DFT results

Ni$_6$InGaN (F$\bar{4}$3m) by r2SCAN → calculated bandgap 0.00 eV
Ta$_2$PtPd$_4$ (C2/m) by r2SCAN → formation energy -0.52 eV/atom
ScRhNi$_4$ (F$\bar{4}$3m) by PBEsol → density of states within about 0.4 eV of the Fermi energy 1.563 states/eV per atom, spin polarization P close to the Fermi level -23.80 %, largest local magnetic moment (spin contribution) 0.357 μB
AlSnTe (C2/m) by r²SCAN+D3(BJ) → bulk modulus K 27 GPa
Pt2PdCu3 (P4/mmm), (110) surface, 5.8 Å film by HSE06 → density of states within about 0.2 eV of the Fermi energy 0.352 states/eV per atom
InAlS$_2$Se (Cmc2$_1$) by PET-OMAD-S+D3(BJ) (machine-learned potential) → bulk modulus K 36 GPa
Y$_6$BS$_5$ (C2/m), neutral S interstitial, 36-atom supercell by PBEsol → density of states within about 0.4 eV of the Fermi energy 0.329 states/eV per atom
Mg$_5$In (Amm2) by SevenNet-l3i5 (machine-learned potential) → formation energy -0.03 eV/atom
MgCd$_4$Se$_5$ (I$\bar{4}$), Sb atom occupying a Se lattice site (next to 4 Cd), substituted fraction x = 1/15 by PBEsol → calculated widest DOS gap near the Fermi level E$_F$ 0.500 eV, calculated HOMO-LUMO energy gap ΔE$_{HL}$ 0.000 eV
CaIrInGa$_2$Al (Pmma), Na atom occupying a Ca lattice site, substituted fraction x = 1/4 by HSE06 → density of states within about 0.4 eV of the Fermi energy 0.248 states/eV per atom
orthorhombic AgAlO$_2$, Co atom occupying an Ag lattice site, substituted fraction x = 1/8 by HSE06 (remark: doubtful: it includes the strain energy of another functional's geometry) → substitution energy E$_{sub}$ -0.50 eV
MnRh$_5$In$_4$ (P4/mmm), (110) facet, 6.7 Å thick by optB88-vdW → electron work function 4.56 eV
Au$_8$Ag$_3$ (C2/m), (100) facet, 4.4 Å thick by PBEsol (remark: doubtful) → electron work function 5.14 eV
In$_3$N$_2$P (Cc), Ge atom occupying a P lattice site, substituted fraction x = 1/6 by r2SCAN (remark: doubtful) → net spin magnetic moment per cell 0.407 μB, largest local magnetic moment (spin contribution) 0.105 μB
Ru3Al2B2 (Cmmm), (100) surface, 7.6 Å film by HSE06 → calculated bandgap 0.00 eV
AlBAs$_2$ (P1), neutral Al-on-B antisite defect (site 1 of 3), 24-atom supercell by HSE06 → calculated widest DOS gap near the Fermi level E$_F$ 1.281 eV, calculated HOMO-LUMO energy gap ΔE$_{HL}$ 1.281 eV